Simulation summary

When the Fe–Mg complex (Fe_Ga–Mg_Ga) in wurtzite gallium nitride (space group P63mc, hexagonal) (charge -1, Cs symmetry, local vibrational mode: the 2nd highest of 3, in a phonon gap) is calculated with DFT-r2SCAN, the share of the mode's kinetic energy (on the defect's Mg) is 0.43, the share of the mode's kinetic energy (on a nearby Ga, the highest in share of 4 such) is 0.07, the share of the mode's kinetic energy (on a nearby Ga, the 2nd highest in share of 4 such) is 0.07, the share of the mode's kinetic energy (on a nearby Fe) is 0.06, the share of the mode's kinetic energy (on an N 2.04 Å from the defect's Mg) is 0.03 and the share of the mode's kinetic energy (on a nearby Ga, the 3rd highest in share of 4 such) is 0.03.